amorphous GaZnO_x (Ga/Zn = 1/2), O atom (bonded to 1 Ga and 3 Zn; 3.35 Å from the defect) at interstitial H (charge -1; as H on metal; nearest metals Zn at 1.6 Å, Zn at 1.7 Å, Zn at 2.0 Å, Zn at 2.7 Å and Zn at 3.4 Å) by HSE06 on r²SCAN geometries (remark: such values missed their lab check; a learned potential made the glass; usually not the lowest form at this charge) => ¹⁷O quadrupole coupling C_Q (eQV_zz/h) 4.19 MHz